Q: What does PBEsol on r²SCAN geometries give for an interstitial Co atom in a-SiOₓ (x = 1.5) (in the 0 charge state, mean over the most stable site of each cell) (remark: not checked against measurements; the glass is a bond-switching model)?
A: The solution energy (against bulk Co) is 2.08 eV and the solution energy (against a free Co atom) is -3.74 eV.

Task: estimate the HISS result for V_In near the HfO2/In-terminated InAs(001) interface (site bound to 2 As and 2 O in InAs, 1.0 Å from interface 2, where its lower cation-terminated (001) face meets HfO2) (remark: one site in one model; a metastable level in HSE06; the defect moves or rebonds away from this site; the same calculation in HSE06 missed its lab check).
Answer: transition level above valence band of InAs (+2/+1) 0.27 eV

Q: What does r2SCAN meta-GGA give for O migration by the interstitial mechanism in ZrB2 [P6/mmm] (remark: not checked against measurements)?
A: The migration barrier for diffusion within the (001) plane (without zero-point energy) is 1.07 eV and the migration barrier for diffusion within the (001) plane (with zero-point energy) is 1.04 eV.

Task: estimate the DD-PBE0 on HSE06 geometries result for Be on B's site next to Be on B's site in h-BN [P63/mmc] (at the measured lattice, charge -1, spin 1/2, about C2 symmetry, nucleus: B with 3 N at 1.42 to 1.45 Å, 3.13 Å from the atom with the most spin).
Answer: isotropic ¹¹B hyperfine coupling a -0.73 MHz, axial ¹¹B hyperfine coupling b (A∥ = a + 2b) -0.49 MHz, quadrupole coupling eQVzz/h of ¹¹B 3.87 MHz and net spin on the atom (in its Voronoi cell) 0.003 electrons

Task: estimate the HSE06 hybrid DFT result for a Sn substitutional on Hf in HfSiO4 [I41/amd] (charge -1, spin 1/2, about D2d symmetry, nucleus: Si with 4 O at 1.61 to 1.63 Å, 3.65 Å from the atom with the most spin, mean of 4 alike) (remark: this charge is never the stable one; the isotropic part lacks core polarization).
Answer: principal ²⁹Si hyperfine value (smallest in size) -14.6 MHz, principal ²⁹Si hyperfine value (middle in size) -14.7 MHz and principal ²⁹Si hyperfine value (largest in size) -18.9 MHz

Task: estimate the r2SCAN meta-GGA result for SnO2 [P42/mnm] (rutile-type, [001] uniaxial tension, all other stress components relaxed) (remark: past the first instability in r2SCAN).
Answer: shortest Sn-O distance (among the unstrained crystal's neighbours, at the highest stress) 1.93 Å and longest Sn-O distance (among the unstrained crystal's neighbours, at the highest stress) 2.36 Å

Task: estimate the rev-vdW-DF2 result for the band of the Si-O stretch of OH bonded to Si (mixed with the motion of the slab's own bonds; the higher in wavenumber of 2 such; one mode per cell) at the reacting site after the step O-HfCl3* + iPrOH → O-HfCl2(OiPr)* + HCl (earlier: HfCl4 binds at O-H and loses Cl as HCl) on low-cristobalite SiO2(101) (single-silanol coverage: 4.9 nm⁻²) (in-plane cell area of 1.6 nm²) (remark: not checked against measurements; the product may have lower forms).
Answer: infrared intensity (per cell, field normal to the surface) 1.4 km/mol

Task: estimate the rev-vdW-DF2 result for the band of the Ge-H stretch of GeH bonded to three Ge (5 modes per cell) at the reacting site before the step Ge-H* + MoO2Cl2 → Ge-MoO2Cl* + HCl on hydrogen-terminated germanium (111) with one hydrogen atom on every surface atom (in-plane cell area of 1.2 nm²).
Answer: harmonic wavenumber (intensity-weighted mean) 1958 cm-1

Q: What does r²SCAN+rVV10 give for Te on Se's site in rock-salt PbSe [Fm-3m]?
A: The Bader charge of the Te atom (defect charge 0) is -0.77 e.

Task: estimate the binary-encounter-Bethe (BEB) theory on G0W0 levels//ωB97X-D3(BJ) result for gaseous BMe2(dmae) (name: (2-dimethylaminoethoxy)dimethylborane) (remark: not checked against measurements).
Answer: total electron-impact ionization cross section at 70 eV 24.1 Å², total electron-impact ionization cross section at 100 eV 23.6 Å², total electron-impact ionization cross section at 200 eV 18.8 Å², total electron-impact ionization cross section at 500 eV 11.0 Å² and total electron-impact ionization cross section at 1000 eV 6.69 Å²

Task: estimate the transition-state theory on r²SCAN+rVV10 result for the reaction (O)2AlEt* + H2O → (O)2Al(OH)* + C2H6 (co-reactant's ligand exchange; following O-H* + AlEt3 → O-AlEt2* + C2H6 and then O-H* + O-AlEt2* → (O)2AlEt* + C2H6; the grafted Al is bonded to two O and one OH of the surface) on hydroxylated α-Al2O3(0001), with 15.3 bridging OH per nm² (1.37 nm² cell) (remark: this method missed its lab check on barriers).
Answer: log10 of the rate constant of crossing the barrier in s⁻¹ (from the adsorbed state, 300 °C) 4.7 and log10 of the rate constant of crossing the barrier in s⁻¹ (from the adsorbed state, 400 °C) 5.9

Q: What does r²SCAN on HSE06 geometries give for a Co substitutional on Y in C-type Y2O3 (charge +2, spin 3, on the Y site with 6 O at a mean 2.28 Å, about C1 symmetry, nucleus: O with 3 Y at 2.25 to 2.35 Å, 2.85 Å from the atom with the most spin) (remark: a lower, rearranged state exists)?
A: The quadrupole coupling eQVzz/h of ¹⁷O is -12.9 MHz and the net spin on the atom (in its Voronoi cell) is 0.733 electrons.

Q: What does harmonic transition-state theory on RPBE//rev-vdW-DF2 give for the reaction Mo(cyclo[CCHCHCHCHCH])(C6H6)* → Mo(C6H6)* + cyclo[CCHCHCHCHCH]* on Mo/N-terminated β-Mo2N(001) (remark: an adsorbate's ring lies on the surface, and has nearly left its metal; a much lower path may exist)?
A: The log10 of the forward rate constant in s⁻¹ (200 °C) is -9.0, the log10 of the forward rate constant in s⁻¹ (300 °C) is -5.2 and the log10 of the forward rate constant in s⁻¹ (400 °C) is -2.5.

Task: estimate the LC-ωPBE-D3(BJ)/SMD//B3LYP-D4 result for the aqueous oxidation of the Si-P bond of SiH2(OH)-PH2 (a cluster model of phosphorus-doped silicon) by H2O2 with HCl (3 further explicit waters, etchant at 1 mol/L, its parts already together, a second alternative to the lowest path found, multistep oxidation) (remark: this method missed its lab check).
Answer: Gibbs energy barrier at 25 °C (largest rise from the reactants or any minimum reached first) 120.0 kJ/mol

Task: estimate the RPBE result for a phosphorus adatom on osmium (0001) (remark: the same calculation in r2SCAN+rVV10 missed its lab check on barriers).
Answer: hopping diffusion barrier in the easiest direction 0.500 eV

Q: What does G0W0@ωB97X-D3(BJ)//ωB97X-D3(BJ) give for gaseous Sb(vinyl)Cl2 (name: dichloro(vinyl)antimony)?
A: The binding energy of occupied level 1 (counted from the highest, with levels of like energy grouped) is 9.9 eV.

Q: What does ωB97M-V//r²SCAN+rVV10 give for the reaction O-SiH2(NHtBu)* + H2O → O-SiH2(OH)* + tBuNH2 (co-reactant's ligand exchange; following O-H* + SiH2(NHtBu)2 → O-SiH2(NHtBu)* + tBuNH2; the grafted Si is bonded to two O of the surface) on hydroxylated monoclinic-phase HfO2 (-111), OH site density 2.3 per nm² terminal plus 2.3 per nm² bridging (A = 1.31 nm² per surface cell) (remark: not checked against measurements)?
A: The adsorption energy before reaction (negative if bound) is -1.37 eV and the reaction energy (from the separated reactants to the separated products, at the best site found) is -0.48 eV.

Task: estimate the r²SCAN+rVV10//rev-vdW-DF2 result for HI* → H* + I* on N(CH3)2-precovered Mo(110) (4.5 N(CH3)2/nm²) (in-plane cell area 1.12 nm²) (remark: the same calculation in rev-vdW-DF2 missed its lab check on clean surfaces' barriers; the layer rearranges into a higher form than its reference, and a lower one may exist; the clean surface was searched harder than the layer; the saddle is mainly another motion than the bond's breaking; the clean surface's value is doubtful).
Answer: energy of the transition state less that on the clean surface, both relative to the gas 0.76 eV

Q: What does HSE06 hybrid DFT give for the Cd-Cd pair (Cd_Ga–Cd_Ga) in zinc blende GaP (charge -1, spin 1/2, about C2v symmetry, nucleus: P with 3 Ga at 2.33 to 2.35 Å and 1 Cd at 2.53 Å, 3.92 Å from the atom with the most spin, mean of 2 alike) (remark: the isotropic part lacks core polarization)?
A: The isotropic ³¹P hyperfine coupling a is 76.5 MHz and the axial ³¹P hyperfine coupling b (A∥ = a + 2b) is 48.4 MHz.

Q: What does LAK on r²SCAN geometries give for an In atom (with a share of the trapped electrons; neighbours O at 2.26, 2.32, 2.33 and 2.51 Å; nearest metal Zn at 2.93 Å; 1.63 Å from the defect) at an O vacancy (charge 0; the missing O was bonded to 1 In, 1 Ga and 1 Zn; nearest metals Zn at 1.5 Å, In at 1.6 Å, Ga at 2.6 Å, Ga at 3.3 Å and In at 3.7 Å) in amorphous InGaZnO4 (cooled at 3 K/ps) (remark: such values missed their lab check, which had only other elements; a learned potential made the glass)?
A: The quadrupole coupling C_Q of ¹¹⁵In is -253 MHz and the field-gradient asymmetry η is 0.31.

Q: What does LAK on r²SCAN geometries give for a Zn atom (bonded to 4 O at 1.92 to 2.08 Å) in amorphous In-Zn oxide (In:Zn = 1:5) (defect-free, quenched sample 3) (remark: such values missed their lab check; a learned potential made the glass)?
A: The quadrupole coupling C_Q of ⁶⁷Zn is 22.5 MHz.

Task: estimate the HSE06 hybrid DFT result for a Hg substitutional on Si in beta-Si3N4 (charge 0, spin 1, about Cs symmetry, nucleus: N with 2 Si at 1.71 Å and 1 Hg at 2.16 Å, 3.15 Å from the atom with the most spin).
Answer: isotropic ¹⁴N hyperfine coupling a 9.02 MHz, axial ¹⁴N hyperfine coupling b (A∥ = a + 2b) 14.1 MHz, quadrupole coupling eQVzz/h of ¹⁴N 4.24 MHz, field-gradient asymmetry η 0.64, net spin on the atom (in its Voronoi cell) 0.551 electrons and net s spin on the atom (in its PAW sphere) 0.014 electrons

Q: What does B3LYP-D4/C-PCM give for the second intermediate species formed as H3PO4 splits the silicon–oxygen bond of Si(OH)3-OSi(OH)3 (a cluster mimicking SiO2) in aqueous solution (1 further explicit water, etchant at 1 mol/L, associative path; at this point: adduct)?
A: The Si-O distance (bond to the leaving group) is 1.923 Å.

Q: What does rev-vdW-DF2//r²SCAN+rVV10 give for ZrCl4 adsorbed on GaN(10-10), with one F on each top Ga and one H on each top N (coverage 1.01 per nm², reacted: ZrFCl4 (with F from the surface, on F and Ga)) (remark: not checked against measurements; other products may be lower)?
A: The reactive adsorption energy from the gas (negative if exothermic) is -1.42 eV.

Q: What does r2SCAN meta-GGA give for an O atom (bonded to 2 In and 2 Ga; 2.64 Å from the defect) at an O vacancy holding one H (charge +1; as H on metal; the missing O was bonded to 3 Ga; nearest metals Ga at 1.9 Å, Ga at 2.3 Å, Ga at 2.7 Å, Ga at 2.9 Å and Ga at 2.9 Å) in amorphous InGaO_x (In/Ga = 1/2) (remark: not checked against measurements; a learned potential made the glass; without the cell's charged background, about 0.2 eV higher per unit of positive charge; with the core hole its sign may differ)?
A: The initial-state O 1s binding-energy shift (relative to its element's mean in the defect-free film) is -0.04 eV and the initial-state O 1s binding-energy shift (relative to the same atom without the defect) is -0.08 eV.

Task: estimate the DD-PBE0 on HSE06 geometries result for the Ti-Cl pair (Ti_Si–Cl_C) in 4H-SiC (4H polytype, charge +2, spin 1/2, on the quasi-cubic site of C and the quasi-cubic site of Si, about Cs symmetry, nucleus: Ti with 4 C at 1.96 to 2.34 Å, 1 Cl at 2.42 Å and 1 Si at 2.62 Å, part of the defect and with the most spin) (remark: not checked against measurements).
Answer: quadrupole coupling eQVzz/h of ⁴⁷Ti 53.1 MHz

Task: estimate the ωB97M-V/SMD//B3LYP-D4 result for the second transition state in the aqueous cleavage of the Si-N bond of SiF2-NH in the ring SiF2NH(SiH2NH)3 (a cluster model of silicon nitride) by OH⁻ (3 further explicit waters, etchant at 1 mol/L, associative path; at this point: 2 H transfers).
Answer: Si-N Wiberg bond order (bond to the leaving group) 0.77, intrinsic atomic orbital charge on the central Si 1.86 e and intrinsic atomic orbital charge on the leaving N -1.19 e

Task: estimate the r2SCAN meta-GGA result for an isolated 0.42 nm thick (100) slab of Cu3Al [Pmmn] ([001] transport at 300 K, 2 atomic layers, axes labelled so that a is shorter than b) (remark: not checked against measurements).
Answer: ballistic conductance per width (Fermi level shifted by -0.2 eV) 4.71 G₀/nm, ballistic conductance per width (Fermi level shifted by -0.1 eV) 5.31 G₀/nm, ballistic conductance per width (Fermi level shifted by +0.1 eV) 6.74 G₀/nm and ballistic conductance per width (Fermi level shifted by +0.2 eV) 6.54 G₀/nm

Task: estimate the optB86b-vdW on r²SCAN geometries result for a Cd substitutional on Nb in NbN [P-6m2] (remark: not checked against measurements; a structure wasn't relaxed in its final electronic state).
Answer: solution energy (against bulk Cd and bulk Nb) 5.17 eV

Q: What does rev-vdW-DF2 give for an ordered monolayer of the phosphonic acid C6H7O3P (R-PO(OH)2 → RPO3H* + ½ H2, R = phenyl) on bare Ni(111) substrate (packing density 3.21 molecules/nm², 1 per supercell) (remark: this kind of calculation missed its lab check; such changes were mostly too negative)?
A: The change in work function on coating is -1.62 eV.

Q: What does binary-encounter-Bethe (BEB) theory on Hartree-Fock orbitals with an ωB97M-V threshold give for gaseous SbCl2(OSiMe3) (name: dichloro(trimethylsiloxo)antimony) (remark: not checked against measurements)?
A: The electron energy at the peak of the ionization cross section is 72 eV.

Q: What does r²SCAN ΔSCF on HSE06 geometries give for an O atom (bonded to 3 Al at 1.81 to 1.83 Å; 2.6 Å from the defect's centre; 2.3 Å into the amorphous Al2O3 from the interface) at an O vacancy (charge +2; at the interface) in a stack of Hf0.5Zr0.5O2 (orthorhombic, (100) orientation) on Al2O3 (amorphous) (remark: atoms' shifts narrowly missed their lab check; one small model of the interface; the alloy is an ordered stand-in)?
A: The core-level O 1s binding-energy shift (relative to the same atom without the defect) is 0.82 eV.